DFT results

formula, space group, theory, stiffness matrix element C13 [GPa], stiffness matrix element C33 [GPa], stiffness matrix element C44 [GPa], Voigt-Reuss-Hill Poisson ratio ν_VRH, aggregate compressional wave velocity VP [km/s], polycrystalline transverse sound velocity [km/s]
tetragonal Ca2GeSiN4, I-4, PBEsol, 99.88, 119.4, 96.32, 0.286, 7.431, 4.066
HfSiC2, P3m1, PBEsol, 131.4, 235.8, 43.86, 0.339, 5.860, 2.891